With phonons alone in r2SCAN, at 300 K, we obtain for ZrSiTe (space group P4/nmm) an electronic mean free path ℓ at T = 300 K calculated with r²SCAN of 15.0 nm.
With r2SCAN+rVV10, averaged at 300 K, we obtain for Cu₂MgGeSe₄ (space group Pmn2₁, No. 31) a mean hole effective mass m_h* of 0.76 m_e.
With r2SCAN, we obtain for Cs2ZrF6 (space group P-3m1) an ion-clamped dielectric constant (r²SCAN) of 2.25.
With HSE06, we obtain for NbOI3 (space group C2) a computed E_g (direct) of 1.46 eV.
Calculations on La₂Th (space group I4/mmm, No. 139) with r2SCAN yield a volume of 35.3 Å³ per atom.
Calculations on MgZn2P2 (space group P-3m1) with r2SCAN, of the electrons alone, at long wavelengths yield a refraction index of 3.250 and a birefringence Δn of 0.035.
With Boltzmann equation in r2SCAN, we obtain for NaLuS2 (space group R-3m) (temperature: 300) a lattice thermal conductivity (κ_xx + κ_yy + κ_zz)/3 at 300 K (r2SCAN, BTE) of 4.57 W/m·K, a κ_lat along the lowest-conductivity axis (T = 300 K, r²SCAN) of 2.38 W/m·K, a r2SCAN anisotropy ratio (max/min) of the lattice thermal conductivity κ_L at 300 K of 2.4, a mean phonon Γ/ω (r2SCAN, 300 K) of 1.8 % and an off-diagonal share of the lattice thermal conductivity at 300 K from r2SCAN Boltzmann transport of 2 %.
With r2SCAN, we obtain for LiMn2CuAs2 (space group Ibam) a CBM effective mass of 1.15 m_e.
Calculations on Nb₆Cu₄Ga₃ (space group P2₁2₁2₁, No. 19) with r2SCAN yield a ρ_calc of 8.70 g/cm3, an energy above the convex hull of competing phases of 19 meV per atom and a density of states at the Fermi level of 0.58 per eV per atom.
With Boltzmann equation in PET-MAD, on a structure that the potential relaxed and DFT didn't, we obtain for KP2N3F2 (space group Fdd2) (temperature: 300) an average phonon thermal conductivity at 300 K from Boltzmann transport with an ML potential of 2.13 W/m·K, a maximum directional lattice thermal conductivity κ_lat at T = 300 K (BTE with MLIP force constants) of 2.83 W/m·K, a lowest directional lattice thermal conductivity at 300 K from the Boltzmann transport equation with a machine-learning interatomic potential of 1.46 W/m·K, a lattice thermal conductivity anisotropy ratio κ_max/κ_min at 300 K (BTE, machine-learned potential) of 1.94, an average lattice thermal conductivity without isotope scattering at 300 K from the Boltzmann transport equation with a machine-learned interatomic potential of 2.13 W/m·K and an average phonon linewidth-to-frequency ratio at 300 K from the Boltzmann transport equation with a machine-learned interatomic potential of 2.9 %.
Calculations on AgHgGaSe3 (space group Cc) with HSE06 yield a computed band gap E_g of 0.97 eV.
With PBEsol, quasi-harmonic to first order, we obtain for YRu₂B₂ (space group Fddd, No. 70) an average linear thermal expansion coefficient at 300 K (PBEsol) of 5.0 ppm/K, a PBEsol Grüneisen parameter γ at 300 K of 1.18, an α_V B_T (300 K, PBEsol) of 2.81 MPa/K, a (1/a)(da/dT) at 300 K from PBEsol of -10.6 ppm/K, a PBEsol linear thermal expansion coefficient along the b axis at 300 K of 12.3 ppm/K and a PBEsol thermal expansion coefficient of lattice parameter c at T = 300 K of 13.2 ppm/K.